cubic SrTiO3 (Pm-3m), Ir on Sr's site
functional: DD-RSH-CAM
Ir–O nearest-neighbour bond length for charge +5: 1.75 angstrom
off-center distance of the Ir dopant, charge state +5: 0.99 angstrom
Ir–O nearest-neighbour bond length for charge +2: 1.90 angstrom
off-center distance of the Ir dopant, charge state +2: 1.07 angstrom
Ir–O nearest-neighbour bond length for charge +1: 1.93 angstrom
off-center distance of the Ir dopant, charge state +1: 1.06 angstrom

ordered PbZr0.5Ti0.5O3 (R3m), Ir_Pb, site 3a, first coordination shell 9 × O, average site–O distance 2.77 Å
functional: HSE06
Ir–O nearest-neighbour bond length for charge 0: 1.97 angstrom
off-center distance of the Ir dopant, charge state 0: 1.49 angstrom
Ir–O nearest-neighbour bond length for charge -1: 2.06 angstrom
off-center distance of the Ir dopant, charge state -1: 1.57 angstrom

trigonal LiNbO3, Ir_Li
functional: r2SCAN
Ir–O nearest-neighbour bond length for charge +3: 1.98 angstrom
off-center distance of the Ir dopant, charge state +3: 0.21 angstrom
Ir–O nearest-neighbour bond length for charge +2: 2.06 angstrom
off-center distance of the Ir dopant, charge state +2: 0.27 angstrom
Ir–O nearest-neighbour bond length for charge -2: 2.01 angstrom
off-center distance of the Ir dopant, charge state -2: 0.97 angstrom

tetragonal BaTiO3 (P4mm), Ir_Ba
functional: DD-RSH-CAM
remark: the perfect host is probably unstable at 0 K; this charge state isn't settled
Ir–O nearest-neighbour bond length for charge +5: 1.74 angstrom
off-center distance of the Ir dopant, charge state +5: 1.03 angstrom
Ir–O nearest-neighbour bond length for charge +4: 1.70 angstrom
off-center distance of the Ir dopant, charge state +4: 0.98 angstrom
Ir–O nearest-neighbour bond length for charge +3: 1.90 angstrom
off-center distance of the Ir dopant, charge state +3: 0.97 angstrom